Simulation summary

indium gallium oxide (amorphous, 2 In per 1 Ga), In atom (bonded to 4 O and 1 H; to 6 O without the defect; 2.00 Å from the defect) at interstitial H (charge -1; as H on metal; nearest metals In at 1.8 Å, In at 2.0 Å, Ga at 2.4 Å, Ga at 3.3 Å and Ga at 3.6 Å) | r2SCAN (remark: such values missed their lab check, which had only other elements; a learned potential made the glass; usually not the lowest form at this charge) | ¹¹⁵In NMR quadrupolar coupling parameter C_Q -307 MHz | electric field gradient asymmetry parameter 0.27
a-Si3N4 with 4.3 NH2/nm² and 4.3 NH/nm², etch step (*N)2(*NH)Si(NH2) + HF(g) → (*N)(*NH)SiF(NH2) + *NH (HF breaking the Si-N back bond (to *N), with a neighbouring group of the surface as the proton's relay), Si site with initial Si-N bond lengths of 1.71, 1.71, 1.81 and 1.85 Å, cleavage of the 1.85 Å bond, 1.16 nm² surface cell | transition-state theory on RPBE//r2SCAN+rVV10 (remark: r2SCAN+rVV10 missed its lab check on barriers; a higher saddle may lie on the way; its edge-sharing tetrahedra may be unusually reactive; one patch of a glass that a learned potential made; one site of one small amorphous model; the saddle covers only a later part of the step; the surface is metastable, as it has a lower form) | common logarithm of the rate in s⁻¹ per empty site for crossing the barrier from the gas at 1 Torr and 250 °C -3.7 | common logarithm of the rate in s⁻¹ per empty site for crossing the barrier from the gas at 1 Torr and 600 °C -1.6 | log10 of the barrier-crossing rate constant in s⁻¹, from an intermediate, at 25 °C -3.0 | log10 of the barrier-crossing rate constant in s⁻¹, from an intermediate, at 250 °C 3.8 | log10 of the barrier-crossing rate constant in s⁻¹, from an intermediate, at 600 °C 7.5
wurtzite GaN with 4.17% of the anions replaced by As, Ga48N46As2 supercell, zero stress, monodomain | PBEsol (remark: not checked against measurements) | piezoelectric tensor component e33 0.76 C/m2 | piezoelectric tensor component e31 -0.38 C/m2 | piezoelectric tensor component e15 -0.26 C/m2 | e31,eff of a substrate-clamped thin film -0.56 C/m2
an extra Zr atom in amorphous Ti35Al15N50, relaxed from the largest voids, mean over sites | r2SCAN (remark: not checked against measurements; a learned potential made the glass; an estimate, as the glass settled further at some sites; the glass settled further at some sites) | E_sol (ref. bulk Zr) -1.20 eV
amorphous Ga-Zn oxide (Ga:Zn = 1:2), O atom (of those within 4 Å) whose 1s level changes most at interstitial H (charge -1) | r2SCAN ΔSCF (remark: not checked against measurements; a learned potential made the glass; some sites include a lasting rearrangement of the glass; most sites probably have a lower form) | 1σ of the O 1s CLS (N = 29 sites) 0.43 eV
gallium zinc oxide (amorphous, 1 Ga per 1 Zn), O atom (bonded to 2 Ga and 1 Zn; 3.55 Å from the defect) at an O vacancy (charge 0; the missing O was bonded to 1 Ga and 3 Zn; nearest metals Zn at 1.5 Å, Zn at 1.6 Å, Zn at 1.9 Å, Ga at 1.9 Å and Zn at 3.7 Å) | r2SCAN (remark: not checked against measurements; a learned potential made the glass; with the core hole its sign may differ) | initial-state ΔBE(O 1s) vs. the O mean in the defect-free film 0.09 eV | ΔEB(O 1s, initial state) with respect to the same site in the defect-free cell -0.09 eV
reaction Ti(C6H6)2* → Ti(cyclo[CCHCHCHCHCH])(C6H6)* + H* on Si-terminated C54-TiSi2(111) precovered with 8.8 Cl per nm², 1.82 nm² of surface per periodic cell | harmonic transition-state theory on RPBE//rev-vdW-DF2 (remark: the surface itself rearranges; an adsorbed state may be short-lived; the layer has a lower arrangement that the search missed; the barrier may be far too high, as the path may not begin at the reactant's lowest pose; the layer rearranges into a higher form than its reference, and a lower one may exist; may include a further rebuilding of the surface; only an estimate, as no saddle converged; may be too fast, as any rise to the separated fragments isn't counted) | log10 of the rate constant of the forward reaction in s⁻¹ at 200 °C -5.2 | log10 of the rate constant of the forward reaction in s⁻¹ at 300 °C -2.1 | log10 of the rate constant of the forward reaction in s⁻¹ at 400 °C 0.1
IrO(hfac)* on Ir(100), hfac: hexafluoroacetylacetonate | rev-vdW-DF2 | shortest bond from adsorbate Ir to surface Ir 2.54 Å | shortest O-Ir distance (adsorbate O, surface Ir) 1.96 Å | shortest C-Ir distance (adsorbate C, surface Ir) 2.13 Å | largest Ir-O bond length inside the adsorbate 2.12 Å | largest O-C bond length inside the adsorbate 1.40 Å | maximum C–C bond distance in the adsorbate 1.54 Å
α-aluminum oxide, scandium at the aluminum position, charge +1, spin 1/2, about C1 symmetry, nucleus: O with 3 Al at 1.86 to 2.01 Å, with the most spin | PBEsol on HSE06 geometries | isotropic ¹⁷O hyperfine constant A_iso -23.6 MHz | ¹⁷O anisotropic hfi parameter (A∥ − a)/2 -65.7 MHz | ¹⁷O quadrupolar coupling constant CQ -6.44 MHz | net spin within the atom's Voronoi cell 0.420 electrons
COH(ads) → CO(ads) + H(ads) on Al/Cu-terminated θ-CuAl2(101) | harmonic transition-state theory on rev-vdW-DF2 (remark: this method missed its lab check on barriers) | log10 of the rate constant of the forward reaction in s⁻¹ at 200 °C 9.4 | log10 of the rate constant of the forward reaction in s⁻¹ at 300 °C 10.0 | log10 of the rate constant of the forward reaction in s⁻¹ at 400 °C 10.5 | log10(k_rev/s⁻¹) at 300 °C, per site at unit coverages 2.4
cluster of 5 Ru atoms on a MoTe2 monolayer, unreacted with the surface | rev-vdW-DF2 (remark: the same calculation in r2SCAN+rVV10 missed its lab check; rests on an intact structure that is metastable against reacting with the surface; the flat form isn't level) | heaped or upright minus flat-lying energy difference -0.91 eV
hydroxylated m-HfO2(-111) (2.3 terminal OH nm⁻², 2.3 bridging OH nm⁻²), reaction O-H* + SiH2(NHtBu)2 → O-SiH2(NHtBu)* + tBuNH2 (first ligand exchange), calculated in a cell of 1.31 square nanometers | RPBE//r2SCAN+rVV10 (remark: not checked against measurements) | reaction energy from separated reactants to separated products 0.38 eV | overall reaction energy at the most favourable site found (isolated reactants → isolated products) -0.31 eV | relative energy of the adsorbed product state before desorption (separated reactants = 0) 0.47 eV | gaseous product desorption energy -0.09 eV
indium gallium oxide (amorphous, 1 In per 5 Ga), In atom (bonded to 5 O; 3.94 Å from the defect) at an O vacancy holding two H (charge 0; as two H on metals; the missing O was bonded to 3 Ga; nearest metals Ga at 1.9 Å, Ga at 2.0 Å, Ga at 2.1 Å, Ga at 3.7 Å and Ga at 3.9 Å) | r2SCAN (remark: such values missed their lab check, which had only other elements; a learned potential made the glass) | ¹¹⁵In NMR quadrupolar coupling parameter C_Q 101 MHz | electric field gradient asymmetry parameter 0.57
stibnite antimony sulfide (Pnma), tantalum at the antimony position, 4c Wyckoff site, 5 S neighbors, mean distance 2.70 Å | DD-RSH-CAM (remark: a lower state may be missing) | q_max (stable charge states) 2 e
Ti(N(CH3)2)2Cl2/Ti5Si3(0001) (Si/Ti-terminated) | rev-vdW-DF2 | shortest bond from adsorbate Ti to surface Ti 2.95 Å | shortest N-Ti distance (adsorbate N, surface Ti) 2.18 Å | shortest Cl-Ti distance (adsorbate Cl, surface Ti) 2.44 Å | titanium–nitrogen bond length in the adsorbate 2.02 Å | largest C-N bond length inside the adsorbate 1.49 Å | largest Ti-Cl bond length inside the adsorbate 2.34 Å
CH3CC on Si-terminated MnP-type RhSi(011) (cell axes b < a < c) pre-covered with 15.2 Si/nm², 1.58 nm² of surface per periodic cell | rev-vdW-DF2 | net charge of the adsorbed species by Bader analysis -2.86 e | Δφ on adsorption -0.05 eV | highest adsorbate normal-mode frequency (harmonic approximation) 2982 cm^-1
monoclinic zirconium dioxide (P2_1/c), germanium at the zirconium position neighboring germanium at the zirconium position, lowest formation energy configuration for each q | HSE06 (remark: not checked against measurements) | lowest eigenvalue of the elastic dipole tensor in charge state -2, with the Fermi level at the VBM (positive for lattice expansion) -5.0 eV | elastic dipole tensor, middle principal component, q = -2, EF at VBM, positive if the defect expands the lattice 3.8 eV | maximum eigenvalue of the elastic dipole tensor Pij for q = -2 and EF = E_VBM (positive = expansive) 10.9 eV
transition state for the gas-phase ligand-exchange reaction TiHBr3 + SiH4 → TiH2Br2 + SiH3Br, singlet-state reaction | ωB97X-D3(BJ) | Si···Br separation in the nascent bond 2.52 Å | Mayer bond order of the forming Si-Br bond 0.59
4H-silicon carbide, carbon self-interstitial neighboring titanium at the silicon position, 4H structure, charge state -2, at the silicon site coordinated by 4 C at 1.88 to 1.89 Å and the carbon site coordinated by 4 Si at 1.88 to 1.90 Å | r2SCAN (remark: such values missed their lab check) | initial-state C 1s core-level binding energy shift relative to the pristine crystal for an atom 1.0 Å from the defect center -2.12 eV | initial-state C 1s core-level binding energy shift relative to the pristine crystal for an atom 1.4 Å from the defect center -2.07 eV | initial-state C 1s core-level binding energy shift relative to the pristine crystal for an atom 2.3 Å from the defect center -1.64 eV | initial-state C 1s core-level binding energy shift relative to the pristine crystal for an atom 2.6 Å from the defect center -1.22 eV | initial-state C 1s core-level binding energy shift relative to the pristine crystal for an atom 2.8 Å from the defect center -1.61 eV | initial-state C 1s core-level binding energy shift relative to the pristine crystal for an atom 2.9 Å from the defect center -0.93 eV
HfZrO4 (HZO) (Pc), gold at the hafnium position, polar orthorhombic phase, Hf and Zr in alternate (001) planes, charge 0, spin 1/2, about C1 symmetry, nucleus: Hf with 7 O at 2.05 to 2.25 Å, 4.56 Å from the atom with the most spin | HSE06 | net spin within the atom's Voronoi cell 0.000 electrons
cyclo[CH(SiI3)CHCHCHCH]* → cyclo[CH(SiI2)CHCHCHCH]* + I* on the Mo/Si-terminated tetragonal MoSi2(110) surface | rev-vdW-DF2 (remark: not checked against measurements) | ΔE of reaction with adsorbates at infinite separation -1.50 eV
Ruddlesden-Popper Sr4Ti3O10 with 2 Sr replaced by La and 2 Ti replaced by Sc per 2 formula units, most stable configuration found, zero-stress relaxation, SG P1, axes a ≤ b as in the ideal Ruddlesden-Popper cell | PBEsol on r2SCAN+rVV10 geometries (remark: not checked against measurements; the Ruddlesden-Popper cell can't hold tilts that may lower it) | mean Born dynamical charge of scandium in the a direction 4.61 e | mean scandium dynamical effective charge along the b axis 4.61 e | ⟨Z*cc⟩ of Sc 4.25 e | mean Born dynamical charge of titanium in the a direction 6.42 e | mean titanium dynamical effective charge along the b axis 6.39 e | ⟨Z*cc⟩ of Ti 5.60 e
anti-aligned bilayer PtS2 under interlayer sliding (initial stacking AbC AcB, final stacking AbC BaC), at 1 GPa vertical pressure, sites listed from the bottom up, capitals for anions | rev-vdW-DF2 (remark: not checked against measurements) | maximum shear stress along the interlayer sliding path 781 MPa
amorphous In-Zn oxide (In:Zn = 1:1), O atom (neighbours In at 2.08 Å (which has 6 O), In at 2.11 Å (6 O), In at 2.16 Å (5 O)), defect-free, quenched sample 7, 1 eV broadening, energy scale calibrated to ZnO's measured peak | LAK with a full core hole on r2SCAN geometries (remark: not checked against measurements; a learned potential made the glass) | σ_peak (O K-edge absorption, 1st of 5 peaks) 0.93 Mb | σ_peak (O K-edge, 2nd of 5 peaks) 0.70 Mb | peak absorption cross section σ_peak at the oxygen K edge (3rd peak out of 5) 0.60 Mb | cross section at the 4th of 5 maxima in the O K-edge XANES 0.68 Mb | cross section at the 5th of 5 maxima in the O K-edge XANES 0.33 Mb